SiO2(101) (α-cristobalite, OSiMe3: 2.4 nm⁻², OH: 2.4 nm⁻²), O atom (in C2H4O2; bonded to C, and to Si of the surface; accepting an H bond from O) of reacted acetic acid (turned into C3H7O2 (with CH3 from the slab, on Si)), θ = 0.61 nm⁻² by PBEsol ΔSCF on r²SCAN+rVV10 geometries (remark: not checked against measurements; one of several forms of this termination; other products may be lower) → core-level O 1s binding-energy shift (relative to O bonded to C in gaseous AcOH) -1.32 eV